DFT results

## gallium (Ga) (Cmcm)
r2SCAN results
calculated density: 5.78 g/cm3
cohesive energy: 2.83 eV/atom
Fermi-level density of states: 0.157 per eV per atom
expt.: Ga (pseudotetragonal, Cmce): cohesive energy = 64.9 kcal/mol (heat of sublimation); Ga (α, Cmce): density = 5.9 g/cm³

## Sr4Bi6O19 (I23)
r2SCAN+rVV10 results
calculated density: 7.10 g/cm3
E_hull (compound itself excluded from the hull): 72 meV per atom
cohesive energy: 4.31 eV/atom

## Be2As2O7 (P-1)
PBEsol results
calculated density: 4.81 g/cm3
E_hull (compound itself excluded from the hull): 47 meV per atom

## Mg3ZrO5 (C2/m), no spin
r2SCAN results
calculated density: 4.09 g/cm3
cohesive energy: 5.88 eV/atom

## cubic Laves phase LuCo2 (Fd-3m)
r2SCAN results
calculated density: 11.01 g/cm3
E_hull (compound itself excluded from the hull): -18 meV per atom
cohesive energy: 4.75 eV/atom
Fermi-level density of states: 1.13 per eV per atom

## MoMn2B4 (Immm)
r2SCAN results
calculated density: 6.92 g/cm3
E_hull (compound itself excluded from the hull): 12 meV per atom
cohesive energy: 5.71 eV/atom
Fermi-level density of states: 0.32 per eV per atom

## ZnMnO2 (I-42m)
r2SCAN+U results
calculated density: 5.04 g/cm3
E_hull (compound itself excluded from the hull): 20 meV per atom

## Fe3NS2 (Imm2)
r2SCAN results
calculated density: 4.36 g/cm3
E_hull (compound itself excluded from the hull): 58 meV per atom
cohesive energy: 4.47 eV/atom

## Sc6Ir16Si7 (Fm-3m)
r2SCAN results
calculated density: 13.56 g/cm3
E_hull (compound itself excluded from the hull): 81 meV per atom
cohesive energy: 6.77 eV/atom
Fermi-level density of states: 0.39 per eV per atom

## Ga2TaO5 (P21/c)
r2SCAN results
calculated density: 6.99 g/cm3
E_hull (compound itself excluded from the hull): 44 meV per atom
cohesive energy: 5.89 eV/atom

## NiPt (Pmma)
r2SCAN results
calculated density: 16.01 g/cm3
E_hull (compound itself excluded from the hull): 38 meV per atom
cohesive energy: 5.26 eV/atom
Fermi-level density of states: 0.86 per eV per atom

## Ag3SbO3 (C2/m)
r2SCAN+rVV10 results
calculated density: 7.79 g/cm3
E_hull (compound itself excluded from the hull): 21 meV per atom
cohesive energy: 3.81 eV/atom
Fermi-level density of states: 0.08 per eV per atom

## BaCdSe2 (Pnma)
r2SCAN+rVV10 results
calculated density: 5.73 g/cm3
E_hull (compound itself excluded from the hull): 22 meV per atom
cohesive energy: 3.80 eV/atom

## InSnTe (R-3m)
optB86b-vdW results
calculated density: 5.51 g/cm3
E_hull (compound itself excluded from the hull): 46 meV per atom
Fermi-level density of states: 0.01 per eV per atom

## SrFe2TeO6 (Cmc21)
r2SCAN results
calculated density: 5.34 g/cm3
E_hull (compound itself excluded from the hull): 53 meV per atom
cohesive energy: 4.89 eV/atom

## BaZrSnO5 (Pnma)
r2SCAN results
calculated density: 6.44 g/cm3
E_hull (compound itself excluded from the hull): 67 meV per atom
cohesive energy: 6.04 eV/atom